Simulation summary

[PBEsol+DMFT] Ru2Te3 (R-3): maximum PM-phase persistent d-shell moment = 0.111 μB, largest instantaneous d-shell moment m_inst = 1.422 μB, quasiparticle mass enhancement = 1.119
[r²SCAN] Mo4 V1 (R-3m), niobium on the vanadium site, 1 of 7 replaced: average DOS within approximately ±0.4 eV of the Fermi level = 0.524 states/eV per atom